DFT results

We ran PBE+U on MnBa₃O₅ [I4/mcm] and found that its net magnetization is 0.00 Bohr magnetons per atom.